First-principles data

With rev-vdW-DF2, we obtain for the band of the O-C stretch of CH3 bonded to O (2 modes per cell) at the reacting site after the step O-H* + SiPh(OMe)3 → O-SiPh(OMe)2* + MeOH on alpha-cristobalite SiO₂ (101) surface carrying 4.9 × 10¹⁴ single silanols/cm² (1.6 nm² cell) (remark: the product may have lower forms) an average interatomic distance in the bonds that stretch of 1.442 Å.